First-principles data

At the DFT-r2SCAN level, tetragonal SnGeSeTe [P4/mmm, #123] shows a volume of 27 Å³ per atom.